Calculated properties

[HSE06 hybrid DFT] ordered Cd0.25Hg0.75Se0.5Te0.5 [Cmm2, no. 35], on the lattice of MgHg3Se2Te2: calculated smallest direct gap = 0.198 eV
[HSE06 hybrid DFT] KNa2POS3 [Cm, no. 8]: calculated smallest direct gap = 4.407 eV, hole mass (harmonic mean over directions) = 1.258 m_e, shear modulus (Hill average) = 11.70 GPa, Young's modulus (Hill average) = 30.24 GPa, Poisson's ratio (Hill average) = 0.292, longitudinal speed of sound in a polycrystal = 4.340 km/s
[GW (G0W0 from HSE06)] SrGeN2 [I-42d, no. 122]: calculated smallest direct gap = 4.325 eV
[HSE06 hybrid DFT] MgPb2SSe2 [Cmc2_1, no. 36], on the lattice of MgHg2SSe2: calculated smallest direct gap = 0.996 eV